compound; symmetry; system; method; remark; result
α-alumina; R3̄c, rhombohedral; substitutional Ta on the Al site, net spin 3 μB at charge -1 and 2 μB at charge -2; DD-r2SCAN; "one vibration describes it poorly; from an extrapolated curve; such values missed their lab check"; Huang–Rhys factor for lattice relaxation after the charge-state change -1 → -2, evaluated in charge state -2 48
low quartz (silica); -; pair made of substitutional Mg on the Si site and a vacant O site, net spin 0 μB at charge +2 and 1 μB at charge +1, in a metastable form at charge +1; HSE06 hybrid DFT; "it has rearranged away from the named sites; a lower electronic state was found; an unsure charge correction; one vibration describes it poorly; such values missed their lab check"; "Huang–Rhys factor for lattice relaxation after the charge-state change +1 → +2, evaluated in charge state +2 71; effective vibrational quantum ħΩ at charge +2 along the generalized coordinate Q between charge states +2 and +1 42 meV; Huang–Rhys factor for lattice relaxation after the charge-state change +2 → +1, evaluated in charge state +1 200; effective vibrational quantum ħΩ at charge +1 along the generalized coordinate Q between charge states +2 and +1 22 meV"